Relaxed structures from a DFT study of Sc on Si's site at the C core of the basal 90° Shockley partial in SiC (P63mc)

They can include metastable forms and reference structures, such as a clean host or a free molecule. Learned potentials proposed many of the starting structures, and made any amorphous part.

The defect in the dipole's cell (C448ScSi447, charge -1), relaxed in r2SCAN:
896
Lattice="19.5304 -20.1947 -1.4829 17.7455 20.1947 1.5496 0 0 12.3107" pbc="T T T"
C 7.019 -2.973 -0.065
Si 5.341 -2.249 -0.089
C 19.105 -17.969 -0.031
Si 20.905 -17.346 -0.03
C 20.985 -15.45 -0.007
C 15.69 -15.425 -0.014
Si 17.464 -14.802 -0.007
Si 22.779 -14.827 0
C 17.5 -12.909 0.013
C 22.815 -12.92 0.023
Si 15.737 -12.277 0.014
Si 21.043 -12.286 0.021
Si 26.388 -12.306 0.045
C 10.429 -10.421 0.025
C 15.736 -10.399 0.032
C 21.052 -10.39 0.039
Si 13.962 -9.78 0.033
Si 19.272 -9.76 0.039
Si 24.618 -9.743 0.048
C 8.647 -7.959 0.01
C 29.973 -7.817 0.05
Si 10.42 -7.361 0.04
C 31.813 -5.312 0.027
Si 6.94 -4.85 -0.021
Si 28.179 -4.572 0.034
C 33.736 -2.809 -0.006
C 28.17 -2.599 0
Si 31.969 -2.148 -0.023
C 26.397 -10.387 0.05
C 13.941 -7.904 0.051
C 19.25 -7.864 0.058
C 24.615 -7.826 0.062
Si 15.696 -7.262 0.057
Si 21.021 -7.23 0.063
Si 26.398 -7.173 0.064
C 10.413 -5.518 0.063
C 15.648 -5.384 0.078
C 20.968 -5.339 0.083
C 26.383 -5.252 0.078
Si 12.14 -4.822 0.08
Si 17.392 -4.73 0.085
Si 22.737 -4.692 0.091
C 12.092 -2.95 0.121
C 17.286 -2.839 0.105
C 22.622 -2.799 0.121
Si 10.327 -2.415 0.147
Si 15.489 -2.222 0.116
Si 20.793 -2.188 0.113
Si 26.225 -2.074 0.129
C 15.3 -0.335 0.119
C 20.582 -0.305 0.132
Si 18.774 0.321 0.119
Si 13.464 0.262 0.181
Si 24.048 0.369 0.192
C 9.888 -0.636 0.346
C 25.843 -0.22 0.298
C 8.366 -0.55 1.142
C 29.623 -0.194 1.302
C 2.933 -0.318 1.419
Si 4.77 0.293 1.38
Si 31.413 0.386 1.425
C 4.941 2.186 1.438
Si 6.787 2.763 1.448
Si 18.247 -17.333 1.509
C 23.659 -15.47 1.535
C 18.329 -15.441 1.529
Si 14.834 -14.778 1.528
Si 20.112 -14.812 1.534
C 14.857 -12.896 1.55
Si 7.767 -7.355 1.543
C 7.779 -5.503 1.529
C 4.438 -2.877 1.458
C 31 -2.756 1.53
Si 7.904 -2.386 1.462
Si 2.716 -2.213 1.458
Si 34.671 -2.184 1.527
Si 29.21 -2.049 1.499
C 34.881 -0.29 1.49
Si 36.686 0.334 1.504
C 31.588 2.274 1.498
Si 33.362 2.882 1.513
Si 28.168 3.019 1.524
C 6.823 4.68 1.498
C 28.18 4.866 1.54
Si 29.949 5.449 1.539
C 12.208 9.789 1.548
Si 10.43 10.447 1.541
Si 15.777 10.41 1.549
C 15.8 12.313 1.53
C 21.1 12.282 1.538
Si 17.585 12.933 1.529
Si 22.873 12.887 1.541
Si 12.243 12.979 1.527
C 17.645 14.825 1.509
C 22.911 14.763 1.52
Si 14.1 15.488 1.504
Si 19.437 15.452 1.507
C 19.554 17.349 1.478
Si 17.813 17.997 1.476
C 20.152 -12.913 1.556
C 25.489 -12.94 1.577
Si 13.092 -12.274 1.551
Si 18.384 -12.283 1.556
Si 23.714 -12.293 1.568
C 13.088 -10.409 1.568
C 18.388 -10.395 1.574
C 23.724 -10.386 1.583
Si 11.313 -9.81 1.567
Si 16.613 -9.766 1.575
Si 21.942 -9.754 1.582
Si 27.291 -9.74 1.593
C 11.301 -7.951 1.58
C 16.588 -7.878 1.594
C 21.927 -7.85 1.599
C 27.296 -7.812 1.599
Si 13.052 -7.297 1.593
Si 18.351 -7.243 1.6
Si 23.705 -7.207 1.604
Si 29.08 -7.165 1.588
C 13.019 -5.427 1.62
C 18.296 -5.358 1.621
C 23.665 -5.308 1.624
C 29.093 -5.231 1.575
Si 9.542 -4.921 1.604
Si 14.759 -4.762 1.624
Si 20.053 -4.714 1.627
Si 30.925 -4.656 1.563
Si 25.445 -4.643 1.628
C 19.937 -2.822 1.65
Si 18.127 -2.203 1.648
C 15.938 2.2 1.638
C 21.25 2.228 1.641
C 10.474 2.323 1.588
C 26.432 2.388 1.636
Si 12.283 2.809 1.612
Si 17.698 2.835 1.632
Si 22.987 2.875 1.642
C 12.253 4.716 1.59
C 17.615 4.726 1.605
C 22.922 4.758 1.608
Si 8.627 5.311 1.551
Si 14.025 5.348 1.594
Si 19.378 5.363 1.603
Si 24.664 5.428 1.595
C 8.634 7.241 1.55
C 13.998 7.256 1.573
C 19.339 7.257 1.582
C 24.643 7.297 1.578
C 29.955 7.317 1.559
Si 12.206 7.875 1.564
Si 17.558 7.879 1.576
Si 22.868 7.891 1.579
Si 28.18 7.918 1.563
C 17.55 9.772 1.556
C 22.856 9.762 1.565
Si 21.089 10.395 1.557
Si 26.397 10.375 1.568
C 9.56 -3.098 1.668
C 14.673 -2.889 1.652
C 25.352 -2.744 1.665
Si 12.895 -2.267 1.664
Si 23.487 -2.157 1.665
C 12.763 -0.446 1.708
C 17.932 -0.319 1.661
C 23.221 -0.279 1.717
Si 16.115 0.304 1.666
Si 21.42 0.337 1.676
Si 26.625 0.543 1.88
Sc 10.68 0.228 2.03
Si 7.535 0.192 2.805
Si 28.834 0.548 2.805
C 5.622 -0.36 2.888
C 19.104 -17.97 3.046
Si 20.904 -17.346 3.047
C 7.007 -2.992 3.008
Si 5.336 -2.253 2.986
C 32.239 -0.262 2.977
Si 2.076 0.32 2.966
Si 34.038 0.35 3.024
C 7.692 2.106 2.986
C 2.243 2.213 2.988
C 34.207 2.24 3.049
C 29.01 2.394 3.041
Si 4.061 2.824 2.984
Si 30.769 2.943 3.044
Si 5.934 5.334 3.037
C 14.977 14.844 3.046
Si 22.072 15.422 3.049
Si 16.78 15.467 3.044
C 16.895 17.364 3.019
C 20.985 -15.451 3.07
C 15.69 -15.426 3.064
Si 17.464 -14.802 3.071
Si 22.779 -14.827 3.077
C 17.5 -12.909 3.091
C 22.815 -12.92 3.101
Si 15.737 -12.277 3.092
Si 21.042 -12.286 3.099
Si 26.387 -12.306 3.124
C 10.428 -10.421 3.103
C 15.736 -10.399 3.11
C 21.052 -10.39 3.117
C 26.397 -10.388 3.128
Si 13.962 -9.78 3.111
Si 19.272 -9.76 3.117
Si 24.618 -9.744 3.126
C 8.646 -7.959 3.088
C 13.94 -7.903 3.129
C 19.25 -7.864 3.136
C 24.615 -7.826 3.14
C 29.974 -7.817 3.127
Si 10.419 -7.36 3.118
Si 15.696 -7.261 3.138
Si 21.021 -7.23 3.141
Si 26.399 -7.174 3.142
C 10.407 -5.516 3.144
C 31.814 -5.312 3.104
Si 6.934 -4.861 3.052
Si 28.179 -4.572 3.112
C 33.737 -2.809 3.072
C 28.17 -2.599 3.077
Si 31.969 -2.148 3.055
Si 9.54 2.754 3.11
C 9.517 4.68 3.125
C 14.935 4.712 3.139
C 20.276 4.736 3.147
C 25.546 4.829 3.135
C 30.813 4.815 3.072
Si 11.321 5.314 3.122
Si 16.707 5.352 3.139
Si 22.03 5.379 3.143
Si 27.301 5.464 3.09
C 11.311 7.238 3.105
C 16.672 7.253 3.117
C 21.995 7.264 3.121
C 27.295 7.322 3.1
Si 9.53 7.877 3.092
Si 14.886 7.879 3.111
Si 20.219 7.881 3.117
Si 25.519 7.909 3.113
C 9.537 9.8 3.081
C 14.883 9.779 3.092
C 20.207 9.765 3.099
C 25.51 9.767 3.108
Si 13.106 10.423 3.085
Si 18.438 10.403 3.092
Si 23.737 10.382 3.101
C 13.128 12.335 3.069
C 18.458 12.299 3.072
C 23.738 12.254 3.084
Si 14.921 12.947 3.066
Si 20.235 12.918 3.072
C 20.29 14.806 3.05
C 15.646 -5.383 3.162
C 20.968 -5.339 3.162
C 26.384 -5.252 3.156
Si 12.128 -4.809 3.159
Si 17.391 -4.729 3.164
Si 22.737 -4.692 3.169
C 12.06 -2.921 3.201
C 17.283 -2.838 3.188
C 22.622 -2.799 3.199
Si 15.484 -2.223 3.191
Si 20.793 -2.188 3.192
Si 26.225 -2.074 3.207
C 15.289 -0.336 3.23
C 20.581 -0.304 3.211
Si 13.453 0.26 3.233
Si 18.773 0.321 3.2
C 13.229 2.167 3.171
C 18.606 2.214 3.175
C 23.868 2.259 3.187
Si 15.007 2.814 3.166
Si 20.355 2.849 3.174
Si 25.571 2.968 3.173
Si 10.273 -2.407 3.262
Si 24.048 0.369 3.269
C 25.843 -0.22 3.375
C 9.686 -0.633 3.731
C 8.209 -0.616 4.297
C 29.624 -0.194 4.379
C 4.433 -2.881 4.537
Si 2.713 -2.215 4.536
C 2.928 -0.32 4.498
Si 4.761 0.288 4.454
Si 31.414 0.386 4.502
C 4.938 2.182 4.517
Si 6.782 2.764 4.527
C 18.007 19.892 4.525
Si 18.247 -17.333 4.587
C 23.656 -15.47 4.613
C 18.329 -15.442 4.606
Si 14.834 -14.778 4.606
Si 20.112 -14.813 4.612
C 14.857 -12.896 4.627
C 20.151 -12.913 4.633
Si 13.092 -12.274 4.629
Si 18.383 -12.283 4.634
Si 23.712 -12.293 4.645
C 13.088 -10.409 4.645
Si 11.313 -9.81 4.644
Si 7.762 -7.361 4.622
C 7.768 -5.511 4.61
Si 30.925 -4.656 4.64
C 31 -2.756 4.607
Si 7.845 -2.436 4.57
Si 34.671 -2.184 4.604
Si 29.21 -2.049 4.576
C 34.881 -0.291 4.568
Si 36.686 0.333 4.582
C 31.588 2.274 4.576
Si 33.362 2.881 4.59
Si 28.168 3.019 4.602
C 6.819 4.681 4.577
C 28.18 4.866 4.618
Si 8.622 5.309 4.641
Si 29.949 5.449 4.616
C 8.632 7.24 4.634
C 29.955 7.317 4.637
Si 12.204 7.871 4.643
Si 28.18 7.918 4.641
C 12.207 9.786 4.626
C 17.55 9.771 4.634
C 22.855 9.761 4.641
Si 10.43 10.446 4.619
Si 15.777 10.41 4.627
Si 21.088 10.394 4.635
Si 26.396 10.375 4.646
C 15.801 12.313 4.608
C 21.098 12.28 4.615
Si 17.585 12.932 4.607
Si 22.87 12.883 4.618
Si 12.243 12.979 4.605
C 17.645 14.825 4.586
C 22.905 14.757 4.596
Si 14.101 15.488 4.582
Si 19.436 15.451 4.584
C 19.554 17.348 4.554
Si 17.813 17.996 4.552
C 25.487 -12.94 4.655
C 18.388 -10.395 4.652
C 23.724 -10.386 4.66
Si 16.613 -9.766 4.653
Si 21.942 -9.754 4.66
Si 27.291 -9.741 4.67
C 11.301 -7.951 4.657
C 16.589 -7.879 4.673
C 21.928 -7.85 4.677
C 27.296 -7.812 4.677
Si 13.051 -7.295 4.668
Si 18.351 -7.243 4.678
Si 23.706 -7.207 4.682
Si 29.08 -7.165 4.665
C 13.013 -5.423 4.693
C 18.296 -5.357 4.699
C 23.665 -5.309 4.702
C 29.093 -5.231 4.653
Si 9.532 -4.937 4.69
Si 14.746 -4.751 4.7
Si 20.053 -4.714 4.705
Si 25.445 -4.643 4.706
C 14.643 -2.859 4.728
C 19.936 -2.822 4.728
C 25.352 -2.744 4.743
Si 12.851 -2.255 4.744
Si 18.126 -2.201 4.727
Si 23.487 -2.157 4.743
C 17.932 -0.316 4.744
C 10.506 2.096 4.708
C 15.935 2.203 4.715
C 21.25 2.228 4.718
C 26.432 2.388 4.714
Si 12.299 2.766 4.706
Si 17.697 2.836 4.708
Si 22.987 2.875 4.719
C 12.235 4.678 4.669
C 17.615 4.726 4.683
C 22.922 4.758 4.686
Si 14.018 5.332 4.671
Si 19.378 5.363 4.681
Si 24.664 5.428 4.672
C 13.992 7.244 4.651
C 19.339 7.256 4.659
C 24.643 7.297 4.655
Si 17.558 7.879 4.653
Si 22.868 7.891 4.657
C 9.524 -3.12 4.77
C 12.556 -0.372 4.81
C 23.222 -0.279 4.794
Si 16.116 0.308 4.753
Si 21.421 0.337 4.754
Si 10.659 0.181 5.001
Si 26.625 0.543 4.957
Si 7.45 0.183 5.872
Si 28.835 0.548 5.883
C 5.592 -0.368 5.982
Si 2.073 0.32 6.045
C 19.104 -17.97 6.124
Si 20.903 -17.346 6.126
C 20.984 -15.451 6.148
C 15.69 -15.426 6.141
Si 17.464 -14.802 6.148
Si 6.925 -4.872 6.142
C 6.982 -3.011 6.112
C 33.737 -2.809 6.149
Si 5.318 -2.263 6.074
Si 31.969 -2.148 6.133
C 32.239 -0.262 6.055
Si 34.038 0.349 6.101
C 7.677 2.096 6.059
C 2.24 2.212 6.066
C 34.207 2.239 6.127
C 29.01 2.394 6.119
Si 4.058 2.824 6.062
Si 30.769 2.942 6.122
C 30.813 4.815 6.15
Si 5.93 5.334 6.114
C 13.128 12.334 6.146
C 18.457 12.298 6.149
Si 14.921 12.947 6.143
Si 20.234 12.916 6.15
C 14.977 14.844 6.124
C 20.287 14.804 6.128
Si 22.07 15.418 6.127
Si 16.78 15.466 6.121
C 16.895 17.364 6.096
Si 22.777 -14.827 6.155
C 17.5 -12.909 6.169
C 22.814 -12.92 6.178
Si 15.737 -12.277 6.169
Si 21.042 -12.286 6.176
Si 26.388 -12.31 6.2
C 10.428 -10.422 6.18
C 15.735 -10.399 6.188
C 21.051 -10.39 6.194
C 26.399 -10.39 6.205
Si 13.962 -9.779 6.188
Si 19.272 -9.76 6.195
Si 24.619 -9.745 6.203
C 8.646 -7.96 6.166
C 13.94 -7.902 6.205
C 19.25 -7.864 6.213
C 24.615 -7.827 6.218
C 29.974 -7.817 6.205
Si 10.42 -7.364 6.197
Si 15.694 -7.258 6.213
Si 21.021 -7.23 6.219
Si 26.399 -7.174 6.219
C 10.411 -5.521 6.224
C 15.642 -5.376 6.235
C 20.969 -5.339 6.239
C 26.384 -5.253 6.233
C 31.814 -5.312 6.182
Si 12.132 -4.816 6.237
Si 17.389 -4.727 6.24
Si 22.737 -4.692 6.247
Si 28.18 -4.572 6.19
C 28.171 -2.599 6.155
Si 9.54 2.691 6.208
Si 15.016 2.817 6.249
C 9.523 4.633 6.19
C 14.934 4.712 6.218
C 20.276 4.736 6.225
C 25.546 4.829 6.212
Si 11.318 5.297 6.2
Si 16.707 5.352 6.216
Si 22.03 5.379 6.221
Si 27.301 5.463 6.168
C 11.309 7.227 6.182
C 16.671 7.253 6.195
C 21.996 7.264 6.199
C 27.295 7.322 6.178
Si 9.53 7.875 6.17
Si 14.884 7.874 6.188
Si 20.219 7.881 6.195
Si 25.519 7.908 6.191
C 9.538 9.799 6.159
C 14.882 9.776 6.169
C 20.206 9.764 6.176
C 25.51 9.767 6.186
Si 13.106 10.421 6.162
Si 18.438 10.403 6.17
Si 23.736 10.38 6.179
C 23.734 12.25 6.162
C 12.071 -2.93 6.28
C 17.275 -2.835 6.262
C 22.622 -2.799 6.277
Si 10.3 -2.405 6.316
Si 15.473 -2.218 6.268
Si 20.793 -2.187 6.269
Si 26.226 -2.074 6.285
C 15.251 -0.333 6.292
C 20.582 -0.304 6.289
Si 13.414 0.281 6.328
Si 18.775 0.322 6.277
Si 24.049 0.369 6.347
C 13.242 2.174 6.261
C 18.606 2.215 6.252
C 23.868 2.259 6.264
Si 20.356 2.85 6.251
Si 25.571 2.968 6.25
C 25.844 -0.22 6.453
C 9.87 -0.573 6.655
C 8.288 -0.564 7.299
C 29.623 -0.194 7.457
Si 4.748 0.291 7.54
C 4.426 -2.881 7.623
Si 7.881 -2.401 7.622
Si 2.708 -2.215 7.619
C 2.921 -0.319 7.58
C 34.881 -0.291 7.646
Si 31.413 0.386 7.58
C 4.935 2.184 7.595
Si 6.779 2.767 7.603
C 19.552 17.348 7.633
Si 17.811 17.996 7.63
C 18.005 19.891 7.604
Si 18.247 -17.333 7.665
C 23.656 -15.469 7.69
C 18.329 -15.441 7.684
Si 14.834 -14.778 7.684
Si 20.112 -14.812 7.69
C 14.858 -12.897 7.705
C 20.151 -12.913 7.711
C 25.486 -12.939 7.731
Si 13.092 -12.274 7.706
Si 18.383 -12.283 7.711
Si 23.712 -12.293 7.722
C 13.089 -10.41 7.723
C 18.388 -10.395 7.729
C 23.724 -10.386 7.738
Si 11.313 -9.812 7.722
Si 16.612 -9.765 7.73
Si 21.942 -9.753 7.737
Si 27.291 -9.741 7.747
C 11.303 -7.954 7.734
C 16.588 -7.877 7.748
Si 7.767 -7.358 7.701
Si 13.052 -7.298 7.746
Si 29.08 -7.165 7.743
C 7.778 -5.507 7.69
C 29.093 -5.231 7.73
Si 30.925 -4.656 7.718
C 31 -2.756 7.685
Si 34.671 -2.184 7.683
Si 29.21 -2.049 7.654
Si 36.685 0.333 7.66
C 31.588 2.274 7.653
Si 33.362 2.881 7.668
Si 28.168 3.019 7.68
C 6.818 4.681 7.652
C 12.236 4.677 7.75
C 28.18 4.866 7.695
Si 8.627 5.291 7.712
Si 29.949 5.449 7.694
C 8.635 7.228 7.706
C 13.991 7.243 7.729
C 19.339 7.257 7.737
C 24.643 7.297 7.733
C 29.955 7.317 7.714
Si 12.203 7.868 7.719
Si 17.558 7.879 7.731
Si 22.868 7.89 7.735
Si 28.18 7.918 7.718
C 12.207 9.784 7.702
C 17.55 9.771 7.711
C 22.855 9.761 7.72
Si 10.431 10.447 7.696
Si 15.776 10.409 7.704
Si 21.087 10.393 7.713
Si 26.396 10.374 7.724
C 15.8 12.312 7.685
C 21.096 12.277 7.693
Si 17.585 12.932 7.684
Si 22.867 12.879 7.696
Si 12.243 12.979 7.682
C 17.644 14.824 7.664
C 22.899 14.751 7.677
Si 14.101 15.488 7.659
Si 19.435 15.451 7.662
C 21.928 -7.85 7.754
C 27.296 -7.812 7.754
Si 18.35 -7.242 7.754
Si 23.706 -7.207 7.76
C 13.017 -5.426 7.77
C 18.294 -5.356 7.775
C 23.666 -5.308 7.779
Si 9.54 -4.923 7.762
Si 14.749 -4.751 7.779
Si 20.052 -4.713 7.781
Si 25.445 -4.643 7.783
C 9.551 -3.095 7.83
C 14.648 -2.86 7.807
C 19.934 -2.821 7.804
C 25.353 -2.744 7.821
Si 12.86 -2.258 7.828
Si 18.123 -2.201 7.802
Si 23.488 -2.156 7.82
C 17.923 -0.316 7.814
Si 16.103 0.308 7.823
Si 21.423 0.338 7.831
C 10.508 2.091 7.798
C 15.938 2.203 7.793
C 21.251 2.229 7.795
C 26.432 2.388 7.791
Si 12.302 2.77 7.791
Si 17.699 2.836 7.787
Si 22.988 2.875 7.797
C 17.615 4.726 7.76
C 22.922 4.759 7.763
Si 14.019 5.332 7.751
Si 19.378 5.363 7.759
Si 24.664 5.428 7.75
C 12.578 -0.374 7.903
C 23.224 -0.279 7.871
Si 26.625 0.543 8.035
Si 10.703 0.188 8.067
Si 7.492 0.204 8.925
C 5.614 -0.361 9.047
Si 28.834 0.548 8.96
Si 5.332 -2.255 9.146
C 32.239 -0.262 9.133
Si 2.073 0.321 9.126
C 7.683 2.108 9.132
C 2.24 2.213 9.144
Si 4.057 2.826 9.141
C 19.104 -17.969 9.202
Si 20.904 -17.345 9.204
C 20.984 -15.45 9.226
C 15.69 -15.426 9.219
Si 17.464 -14.802 9.226
Si 22.778 -14.826 9.233
C 17.5 -12.909 9.246
Si 15.737 -12.277 9.247
C 8.648 -7.96 9.245
Si 6.935 -4.857 9.213
C 7.007 -2.985 9.173
C 33.737 -2.809 9.227
C 28.171 -2.599 9.233
Si 31.969 -2.148 9.21
Si 34.038 0.35 9.179
C 34.207 2.239 9.205
C 29.01 2.394 9.197
Si 30.769 2.942 9.2
C 30.813 4.815 9.227
Si 5.93 5.336 9.191
Si 27.301 5.463 9.246
Si 9.53 7.877 9.242
C 9.538 9.801 9.234
C 14.883 9.776 9.246
Si 13.106 10.422 9.239
Si 18.438 10.403 9.247
C 13.128 12.334 9.223
C 18.456 12.298 9.227
C 23.737 12.252 9.24
Si 14.921 12.947 9.22
Si 20.233 12.916 9.228
C 14.976 14.844 9.202
C 20.285 14.804 9.207
Si 22.067 15.418 9.208
Si 16.78 15.466 9.2
C 16.895 17.364 9.175
C 22.815 -12.919 9.256
Si 21.042 -12.286 9.254
Si 26.387 -12.304 9.275
C 10.429 -10.422 9.258
C 15.736 -10.399 9.265
C 21.051 -10.39 9.272
C 26.396 -10.386 9.283
Si 13.963 -9.781 9.265
Si 19.272 -9.76 9.272
Si 24.618 -9.743 9.281
C 13.941 -7.904 9.282
C 19.25 -7.864 9.29
C 24.615 -7.826 9.295
C 29.974 -7.817 9.282
Si 10.421 -7.364 9.272
Si 15.695 -7.259 9.29
Si 21.021 -7.23 9.296
Si 26.399 -7.173 9.297
C 10.414 -5.521 9.294
C 15.644 -5.377 9.312
C 20.968 -5.339 9.316
C 26.384 -5.252 9.311
C 31.814 -5.312 9.26
Si 12.137 -4.819 9.315
Si 17.39 -4.727 9.318
Si 22.737 -4.692 9.324
Si 28.18 -4.572 9.267
C 17.279 -2.836 9.339
Si 15.479 -2.219 9.349
Si 20.794 -2.187 9.345
Si 18.776 0.322 9.349
C 13.246 2.173 9.34
C 18.608 2.215 9.329
C 23.868 2.259 9.342
Si 9.547 2.697 9.294
Si 15.018 2.817 9.328
Si 20.357 2.85 9.329
Si 25.571 2.968 9.328
C 9.525 4.639 9.266
C 14.936 4.713 9.296
C 20.277 4.736 9.302
C 25.546 4.829 9.29
Si 11.319 5.301 9.281
Si 16.708 5.353 9.294
Si 22.03 5.379 9.298
C 11.309 7.229 9.26
C 16.671 7.253 9.273
C 21.996 7.264 9.277
C 27.295 7.322 9.255
Si 14.884 7.874 9.266
Si 20.219 7.881 9.273
Si 25.519 7.908 9.268
C 20.206 9.765 9.255
C 25.51 9.767 9.264
Si 23.737 10.381 9.257
C 12.084 -2.936 9.358
C 22.622 -2.799 9.353
Si 10.318 -2.407 9.394
Si 26.226 -2.074 9.362
C 15.263 -0.334 9.37
C 20.583 -0.304 9.362
Si 13.43 0.277 9.419
Si 24.049 0.369 9.425
C 25.844 -0.22 9.531
C 9.901 -0.569 9.692
C 8.31 -0.556 10.352
C 29.623 -0.194 10.535
Si 4.769 0.293 10.616
Si 18.247 -17.333 10.743
C 4.437 -2.876 10.697
Si 7.903 -2.391 10.692
Si 2.716 -2.213 10.694
Si 29.21 -2.049 10.732
C 2.934 -0.318 10.656
C 34.88 -0.29 10.724
Si 36.685 0.334 10.739
Si 31.413 0.386 10.658
C 4.939 2.187 10.671
C 31.588 2.274 10.731
Si 6.783 2.771 10.681
Si 33.362 2.881 10.746
C 6.819 4.686 10.726
C 17.644 14.825 10.743
Si 14.1 15.488 10.737
Si 19.435 15.451 10.741
C 19.551 17.348 10.714
Si 17.811 17.996 10.71
C 18.005 19.892 10.684
C 23.658 -15.469 10.768
C 18.329 -15.441 10.762
Si 14.834 -14.778 10.762
Si 20.112 -14.812 10.768
C 14.858 -12.896 10.783
C 20.152 -12.913 10.789
C 25.489 -12.939 10.809
Si 13.092 -12.274 10.784
Si 18.384 -12.283 10.789
Si 23.714 -12.293 10.801
C 13.088 -10.41 10.8
C 18.388 -10.395 10.807
C 23.724 -10.386 10.816
Si 11.313 -9.811 10.8
Si 16.613 -9.766 10.807
Si 21.942 -9.753 10.815
Si 27.29 -9.739 10.825
C 11.303 -7.952 10.812
C 16.588 -7.879 10.825
C 21.927 -7.849 10.832
C 27.296 -7.811 10.832
Si 7.766 -7.355 10.777
Si 13.053 -7.3 10.824
Si 18.351 -7.243 10.832
Si 23.705 -7.207 10.837
Si 29.08 -7.165 10.82
C 7.777 -5.503 10.764
C 13.02 -5.431 10.847
C 29.093 -5.231 10.808
Si 9.543 -4.93 10.832
Si 30.925 -4.657 10.796
C 31 -2.756 10.763
Si 34.67 -2.184 10.761
Si 28.168 3.019 10.757
C 12.237 4.68 10.828
C 17.617 4.727 10.838
C 22.922 4.758 10.841
C 28.18 4.866 10.773
Si 8.622 5.317 10.779
Si 14.019 5.334 10.829
Si 19.379 5.364 10.836
Si 24.664 5.428 10.828
Si 29.949 5.449 10.772
C 8.631 7.245 10.776
C 13.992 7.246 10.807
C 19.34 7.257 10.815
C 24.643 7.297 10.811
C 29.955 7.317 10.792
Si 12.205 7.873 10.796
Si 17.559 7.88 10.809
Si 22.868 7.891 10.812
Si 28.18 7.918 10.796
C 12.208 9.788 10.779
C 17.55 9.772 10.789
C 22.855 9.762 10.798
Si 10.43 10.447 10.773
Si 15.777 10.41 10.781
Si 21.088 10.394 10.791
Si 26.397 10.375 10.802
C 15.8 12.313 10.763
C 21.098 12.28 10.771
Si 17.585 12.932 10.762
Si 22.871 12.884 10.774
Si 12.243 12.979 10.76
C 22.906 14.759 10.754
C 18.296 -5.357 10.852
C 23.665 -5.308 10.857
Si 14.751 -4.754 10.857
Si 20.053 -4.714 10.859
Si 25.445 -4.643 10.861
C 9.56 -3.113 10.892
C 14.656 -2.864 10.885
C 19.938 -2.822 10.881
C 25.352 -2.744 10.898
Si 12.868 -2.26 10.909
Si 18.129 -2.202 10.879
Si 23.487 -2.157 10.897
C 17.938 -0.317 10.886
C 23.222 -0.279 10.949
Si 16.126 0.307 10.895
Si 21.42 0.337 10.908
C 10.506 2.099 10.874
C 15.943 2.203 10.869
C 21.25 2.228 10.873
C 26.432 2.388 10.869
Si 12.302 2.768 10.87
Si 17.701 2.837 10.864
Si 22.987 2.875 10.875
C 12.593 -0.378 10.979
Si 10.706 0.183 11.147
Si 26.625 0.543 11.113
Si 7.531 0.212 12.012
Si 28.834 0.548 12.038
C 5.635 -0.356 12.127
C 32.239 -0.262 12.211
Si 2.077 0.321 12.201
C 7.692 2.12 12.208
C 2.242 2.214 12.221
Si 4.061 2.826 12.218
Si 34.038 0.35 12.257
C 34.207 2.24 12.283
C 29.01 2.394 12.274
Si 30.769 2.943 12.278
C 9.514 4.688 12.318
C 30.813 4.815 12.305
Si 5.934 5.334 12.27
Si 27.301 5.463 12.323
C 11.312 7.241 12.336
C 16.673 7.254 12.35
C 27.295 7.322 12.333
Si 9.53 7.879 12.32
Si 14.887 7.879 12.342
Si 25.519 7.909 12.346
C 9.537 9.802 12.312
C 14.883 9.779 12.323
C 20.207 9.766 12.333
C 25.51 9.767 12.341
Si 13.106 10.423 12.317
Si 18.438 10.403 12.325
Si 23.737 10.382 12.334
C 13.127 12.335 12.301
C 18.458 12.299 12.305
C 23.738 12.253 12.318
Si 14.921 12.947 12.298
Si 20.235 12.918 12.305
C 14.976 14.844 12.28
C 20.29 14.806 12.284
Si 22.072 15.422 12.284
Si 16.779 15.467 12.277
C 16.894 17.364 12.253
C 13.249 2.173 12.415
C 18.606 2.214 12.408
C 23.868 2.258 12.42
Si 9.55 2.761 12.358
Si 15.015 2.817 12.404
Si 20.356 2.849 12.407
Si 25.57 2.968 12.406
C 14.939 4.716 12.373
C 20.276 4.736 12.38
C 25.546 4.829 12.368
Si 11.318 5.319 12.353
Si 16.709 5.354 12.371
Si 22.03 5.379 12.376
C 21.996 7.265 12.355
Si 20.219 7.882 12.351
C 18.007 19.892 13.759
